DFT results

Formula, Space group, System, Theory, Remark, Result
corundum (Al₂O₃), -, "calcium-hafnium pair (Ca_Al–Hf_Al), charge +2, spin 1, about C1 symmetry, nucleus: Hf with 6 O at 2.00 to 2.08 Å, part of the defect, 5.36 Å from the atom with the most spin", PBEsol on HSE06 geometries, -, spin density integrated over the atom's Voronoi cell 0.000 electrons
"N,N'-dimethylacetamidinate complex Al(Me-amd)I2 adsorbed on the Al-terminated (100) surface of NiAl", -, "Me-amd: N,N'-dimethylacetamidinate", r2SCAN+rVV10//rev-vdW-DF2, the same calculation in rev-vdW-DF2 missed its lab check on binding energies; a bond is so stretched that an adsorbate may be little more than its pieces, "harmonic ΔG_ads at 200 °C, 10 Pa -2.13 eV; harmonic ΔG_ads at 300 °C, 10 Pa -1.78 eV; harmonic ΔG_ads at 400 °C, 10 Pa -1.43 eV"
a-InGaZnO (In:Ga:Zn = 10:1:1), -, "O atom (bonded to 4 In; 3.05 Å from the defect) at interstitial H (charge +1; as a hydroxyl; nearest metals In at 2.7 Å, In at 2.7 Å, In at 2.7 Å, In at 3.2 Å and In at 3.2 Å)", r2SCAN, such values missed their lab check; a learned potential made the glass; the structure isn't a minimum in HSE06, ¹⁷O quadrupolar coupling constant C_Q 2.41 MHz; η_Q 0.87
P-4m2 phase of GaAlAs₂ in which silicon substitutes for 12.5% of the gallium atoms (1.4×10²¹ dopants per cm³), -, "ordered alloy, periodic dopants in charge state q = 0, undoped lattice parameters from r2SCAN, w/o SOC", HSE06 on r2SCAN geometries, not checked against measurements, "VBM shift upon doping, with host-core alignment -0.089 eV; spectral weight retained by the valence band edge 97 %; atom-projected weight of Si at the valence band edge E_V 0.7 %; host-core-aligned shift of the conduction band minimum (CBM) with doping -0.213 eV; band-unfolding weight of the CBM state 95 %; Si-projected weight of the conduction-band edge 7.9 %"
β-Ga₂O₃, -, "strontium substitutional on gallium, 6-coordinate Ga site, mean Ga–O bond length 2.00 Å, spin-only moments 1 μB (charge +2) and 2 μB (charge +1)", HSE06, the same atoms are lower as another defect; the spin is unsure; may be a broken-symmetry spin state; such energies were too low in their lab check, vertical emission energy for recombination of a conduction band electron with the defect in charge state +2 2.44 eV
an O vacancy with 2 Y in place of 2 Hf beside it near the interface of monoclinic HfO2(001) on amorphous SiO2, -, 0.7 Å into the monoclinic HfO2 from interface 1, HSE06, one site in one model; one charge is only metastable; this method missed its lab check, "E_t − E_V (-1/-2, m-HfO₂) 5.87 eV"
amorphous In-Zn mixed oxide with a molar In-to-Zn ratio of 5:1, -, "O atom (bonded to 3 In; 3.46 Å from the defect) at interstitial H (charge +1; as a hydroxyl; nearest metals In at 2.6 Å, In at 2.8 Å, In at 2.9 Å, In at 2.9 Å and In at 3.1 Å)", r2SCAN, such values missed their lab check; a learned potential made the glass, ¹⁷O quadrupolar coupling constant C_Q 5.14 MHz; η_Q 0.14
2H-WSe₂, P6₃/mmc, lanthanum substitutional on tungsten, DD-RSH-CAM, "the carriers may be the host's own; not converged with the cell's size; unreliable, as a larger cell changes the relaxation energy greatly; this method missed its lab check on levels", reorganization energy for electron capture by the q = 0 defect 0.10 eV